* Ti₃VB₄ (Cm), under uniaxial strain of -0.75% in the [100] direction: optB88-vdW average DOS within approximately ±0.2 eV of the Fermi level 0.503 states/eV per atom
* V₂CS (P6₃/mmc): DFT-LDA average DOS within approximately ±0.2 eV of the Fermi level 0.645 states/eV per atom
* Pd₅Ag (C2/m), (001) plane strained biaxially by -2%: HISS average DOS within approximately ±0.2 eV of the Fermi level 0.930 states/eV per atom
* Ge₂S₃Te, atomically thin sheet, biaxial strain ε_∥ = +0.8%: r2SCAN meta-GGA average DOS within approximately ±0.2 eV of the Fermi level 0.204 states/eV per atom, mean normal membrane stress (tension positive) 0.854 N/m
* Cu₅Zn₂Ga (I4/mmm), under uniaxial strain of +2.4% in the [110] direction: r2SCAN meta-GGA average DOS within approximately ±0.2 eV of the Fermi level 0.262 states/eV per atom, ΔE vs. the undeformed cell 0.148 meV per atom, uniaxial stress (tension positive) 0.564 GPa
* L12 PtCu₃, under uniaxial strain of +1.5% in the [110] direction: rVV10 average DOS within approximately ±0.2 eV of the Fermi level 0.463 states/eV per atom, ΔE vs. the undeformed cell 1.219 meV per atom, uniaxial stress (tension positive) 1.930 GPa
* Ni₂GeSi (P2₁/m), (001) plane strained biaxially by +2%: r2SCAN meta-GGA average DOS within approximately ±0.2 eV of the Fermi level 0.254 states/eV per atom, ΔE vs. the undeformed cell 8.660 meV per atom, avg. in-plane stress (+ = tension) 5.392 GPa
* YGa (Cmcm), under uniaxial strain of +1% in the [100] direction: r2SCAN meta-GGA average DOS within approximately ±0.2 eV of the Fermi level 0.732 states/eV per atom, Fermi-surface average of v_F 3.141 10⁵ m/s, ΔE vs. the undeformed cell 0.730 meV per atom, uniaxial stress (tension positive) 0.929 GPa
* CuW₃ (Immm), keeping the TiW₃ lattice: DFT-LDA average DOS within approximately ±0.2 eV of the Fermi level 0.789 states/eV per atom, Fermi-surface average of v_F 3.708 10⁵ m/s
* K₂Ag (P6/mmm): r2SCAN meta-GGA average DOS within approximately ±0.2 eV of the Fermi level 0.387 states/eV per atom, Fermi-surface average of v_F 6.756 10⁵ m/s
* WRu₄ (I4/m): HSE12s average DOS within approximately ±0.2 eV of the Fermi level 0.744 states/eV per atom, G_VRH 182.4 GPa, polycrystalline Young's modulus (Hill) 467.8 GPa, single-crystal elastic constant C11 568.0 GPa, single-crystal elastic constant C12 245.8 GPa, single-crystal elastic constant C13 271.9 GPa
* Ba2IrAuIn4 (Amm2): N12 average DOS within approximately ±0.2 eV of the Fermi level 0.544 states/eV per atom
* VCoGe₂ (P4/nmm), +1% biaxial strain in (001), no Poisson relaxation: HSE06 hybrid DFT average DOS within approximately ±0.2 eV of the Fermi level 0.399 states/eV per atom, ΔE vs. the undeformed cell 3.208 meV per atom, avg. in-plane stress (+ = tension) 3.729 GPa
* IrNiGe2Si2 (R-3m): r2SCAN-L average DOS within approximately ±0.2 eV of the Fermi level 0.303 states/eV per atom
* Zr₃ReAl₃Si₂ (P6̄2m), under uniaxial strain of +3% in the [0001] direction: r2SCAN+SOC average DOS within approximately ±0.2 eV of the Fermi level 0.508 states/eV per atom
* rock salt SnP (Fm3̄m): DFT (PBEsol) average DOS within approximately ±0.2 eV of the Fermi level 0.319 states/eV per atom, Fermi-surface average of v_F 13.96 10⁵ m/s
* Cu3CS4 (I-42m), +1% uniaxial strain along [001]: DFT-LDA (remark: doubtful: the average over energy may be far from the value at the Fermi level itself, and can even change the other way) average DOS within approximately ±0.2 eV of the Fermi level 0.631 states/eV per atom
* rutile-type RuO₂: SCAN average DOS within approximately ±0.2 eV of the Fermi level 0.485 states/eV per atom
* La2GdAg (I4/mmm): DFT (PBEsol) average DOS within approximately ±0.2 eV of the Fermi level 1.426 states/eV per atom, spin polarization near E_F -11.11 %, largest local magnetic moment (spin contribution) 7.073 μ_B
* TaNb4Ru5 (P2/m), at 7.5 GPa: LDA (VWN) average DOS within approximately ±0.2 eV of the Fermi level 0.671 states/eV per atom
* Ta₂MnRu₃ (P4/mmm): AM05+SOC average DOS within approximately ±0.2 eV of the Fermi level 0.522 states/eV per atom, largest local magnetic moment (spin contribution) 3.551 μ_B, magnitude of the largest atomic orbital magnetic moment 0.027 μ_B
* Li₄Zn₃ (I4/mmm): rMS-RPBEl average DOS within approximately ±0.2 eV of the Fermi level 0.333 states/eV per atom
* IrNiSi₄ (R3̄m), under uniaxial strain of +0.8% in the [0001] direction: DFT-LDA average DOS within approximately ±0.2 eV of the Fermi level 0.224 states/eV per atom, ΔE vs. the undeformed cell 0.590 meV per atom, uniaxial stress (tension positive) 1.464 GPa
* Sc₄Au₃Cu (P4/mmm), (001) plane strained biaxially by +1.5%: DFT-LDA average DOS within approximately ±0.2 eV of the Fermi level 0.820 states/eV per atom
* MnCoPd₂Ni₂ (P2/m), uniaxially strained by +1.5% along [010], zero transverse strain: r2SCAN meta-GGA average DOS within approximately ±0.2 eV of the Fermi level 0.684 states/eV per atom, spin polarization near E_F -57.17 %, largest local magnetic moment (spin contribution) 3.761 μ_B, ΔE vs. the undeformed cell 2.334 meV per atom, uniaxial stress (tension positive) 3.365 GPa
* Ti4AlC2O (P-6m2): DFT (PBEsol) average DOS within approximately ±0.2 eV of the Fermi level 0.367 states/eV per atom, G_VRH 138.7 GPa, polycrystalline Young's modulus (Hill) 331.9 GPa, single-crystal elastic constant C11 386.1 GPa, single-crystal elastic constant C12 85.65 GPa, single-crystal elastic constant C13 86.67 GPa
* trigonal BaSi2 (P-3m1), +0.8% uniaxial strain along [11-20]: vdW-DF3-opt1 average DOS within approximately ±0.2 eV of the Fermi level 0.328 states/eV per atom, Fermi-surface average of v_F 5.617 10⁵ m/s
* Rh3PtAl4 (Pmmm): r2SCAN meta-GGA average DOS within approximately ±0.2 eV of the Fermi level 0.250 states/eV per atom
* Nb5Te2 (I4/mmm), -1% biaxial strain in the (001) plane: MS0 average DOS within approximately ±0.2 eV of the Fermi level 0.845 states/eV per atom
* Ba₂Au₆SiGe (P4mm), at 2 gigapascals: mBEEF (remark: doubtful: the k-mesh, or the interpolation on it, may be too coarse) average DOS within approximately ±0.2 eV of the Fermi level 0.452 states/eV per atom
* CoRuAl (P3m1), keeping the CoAgAl lattice: HSE06 hybrid DFT (remark: doubtful: the cell isn't fully relaxed) average DOS within approximately ±0.2 eV of the Fermi level 0.407 states/eV per atom, spin polarization near E_F -18.79 %, largest local magnetic moment (spin contribution) 2.111 μ_B
* TaSn₂S₆ (R3̄), shear strain of +2.25% between the [112̄0] and [0001] directions: HSE12s average DOS within approximately ±0.2 eV of the Fermi level 0.194 states/eV per atom